First-principles data

With HSE12, we obtain for an ordered Zr<sub>0.5</sub>Ti<sub>0.5</sub>O<sub>2</sub>(100) slab (#113) (film thickness 9.4 Å) an EA of 3.78 eV.
Calculations on a Pd<sub>3</sub>RhAs<sub>8</sub>(0001) slab (#148) (film thickness 3.5 Å) with r2SCAN yield a work function φ of 4.93 eV.
Calculations on EuBaH<sub>2</sub>Cl<sub>2</sub> (#74) with PBEsol yield a volume of 19.9 Å³/atom.
Calculations on an α-Li<sub>2</sub>O(110) slab (film thickness 4.9 Å) with PBEsol+D3(BJ) (remark: doubtful: it includes the strain energy of another functional's geometry) yield a surface energy per unit area of 1.58 J/m².